Calculated properties

[MACE-MPA-0 (machine-learned potential)] Ge2Sb2Se2S3 in Cm (remark: doubtful: the cell and its end members may not have kept one structure): energy of mixing from Ge2Sb2Se5 and Ge2Sb2S5 in the Cm structure = 7.467 meV/atom